Mg$_{4}$TeS$_{3}$ in Amm2, No. 38
functional: HSE06 hybrid DFT
incompressibility: 46 GPa

Ni2PTe2 in P63/mmc
functional: rVV10
DOS within ~0.2 eV of E$_{F}$: 0.639 states/eV per atom
G$_{H}$: 8.35 GPa
VRH-averaged elastic modulus E: 23.54 GPa
C$_{11}$: 79.56 GPa
C$_{12}$: 50.31 GPa
C$_{13}$: 39.46 GPa

BaSrPt in P3m1, No. 156
functional: r2SCAN-L
DOS within ~0.2 eV of E$_{F}$: 0.430 states/eV per atom

Hf$_{2}$SSe$_{3}$ in Pmn2$_{1}$, No. 31, nanosheet, 3-layer-thick film
functional: rVV10
hole effective mass (harmonic mean over directions): 0.197 m₀

Sr$_{2}$Pt$_{4}$Ga$_{3}$As in C222, No. 21, nickel dopant on a platinum site (site 1 of 3), 1 out of 12
functional: DFT (PBEsol)
remark: doubtful: the cells may differ in a second way, such as a distortion that only some of them made, so their differences needn't come from the stated change
DOS within ~0.4 eV of E$_{F}$: 0.443 states/eV per atom

Ba$_{2}$Sr$_{2}$Zn, film, in (001) orientation,, ~13 Å thick, indexed on the ordered crystal's axes, outermost Sr replaced by La
functional: DFT (PBEsol)
mean distance to the closest neighbouring atom: 3.591 Å
thickness d from the bottommost to the topmost atom: 8.695 Å
d$_{NN}$ between a substituted site and the rest of the film: 3.829 Å

K$_{2}$HfH$_{6}$ in P$\bar{6}$2m, No. 189, cesium dopant on a potassium site, 1 out of 12
functional: DD-r2SCANH
theoretical largest E$_{g}$ near the Fermi energy: 6.044 eV
theoretical E$_{gap}$ (HOMO-LUMO): 6.044 eV

Ag4Zn3 in I4/mmm, neutral Ag-on-Zn antisite (next to 4 Ag and 8 Zn), 35-atom cell
functional: HISS
remark: doubtful
DOS within ~0.4 eV of E$_{F}$: 0.236 states/eV per atom

Ir2CuZn5 in I4/mmm, neutral Cu-on-Zn antisite (next to 4 Ir and 8 Zn), 32-atom cell
functional: TM
DOS within ~0.4 eV of E$_{F}$: 0.325 states/eV per atom

In$_{4}$Se$_{3}$S in P6$_{3}$mc, No. 186, arsenic dopant on a sulfur site, 1 out of 6
functional: MS0
remark: doubtful
net spin magnetization integrated over the cell: 0.125 μB
largest atomic spin magnetic moment: 0.030 μB

CaRhSi in P4/nmm, No. 129
functional: DFT (PBEsol)
DOS within ~0.2 eV of E$_{F}$: 0.476 states/eV per atom
G$_{H}$: 51.86 GPa
VRH-averaged elastic modulus E: 127.1 GPa
C$_{11}$: 178.6 GPa
C$_{12}$: 71.71 GPa
C$_{13}$: 46.22 GPa

VNi7 in Amm2
functional: HSE06 hybrid DFT
atomic volume: 10.6 A^3/atom

PdSeICl in P-1, sheet, 2 layers
functional: rev-vdW-DF2
remark: doubtful: the cells may differ in a second way, such as a distortion that only some of them made, so their differences needn't come from the stated change
CBM depth below vacuum: 5.23 eV

Nb6C3N in R3, P substituting for C (site 1 of 3), 1 in 12
functional: r2SCAN meta-GGA
DOS within ~0.4 eV of E$_{F}$: 0.414 states/eV per atom

HfAuAg(100) in P4/nmm, No. 129, 10.3 Å thin film
functional: TM
electron work function: 3.88 eV

Pd$_{5}$Ni$_{7}$(100) in C2/m, No. 12, 17.5 Å thin film
functional: MACE-MPA-0 (machine-learned potential)
surface energy σ: 1.80 J/m2